Computed values

Mg3ZnSi2O8 (space group R-3m, No. 166)
functional: r2SCAN
formation energy per atom: -2.8 eV per atom

AgTaO3 (space group R-3c)
functional: HSE06
formation energy per atom: -2.1 eV per atom

Mg2PtRhCu4 (space group I4/mmm, No. 139)
functional: HSE06
formation energy per atom: -0.4 eV per atom

HfTaAl2 (space group Cmmm, No. 65)
functional: SevenNet-0 (machine-learned potential)
remark: doubtful: it relaxed to a cell whose proportions differ from the given one's by over 8%
formation energy per atom: -0.3 eV per atom

In6Al2Sb5As3 (space group Cm, No. 8)
functional: LDA
remark: doubtful: it includes the strain energy of another functional's geometry
formation energy per atom: -0.1 eV per atom

AlPSiS (space group P3m1, No. 156)
functional: PET-OMat-S+D3(BJ) (machine-learned potential)
formation energy per atom: -0.5 eV per atom

BaSiCl4F2 (space group I4/mmm, No. 139)
functional: PBEsol
formation energy per atom: -2.2 eV per atom

YZrSnC (space group P-6m2, No. 187)
functional: HSE06
formation energy per atom: -0.8 eV per atom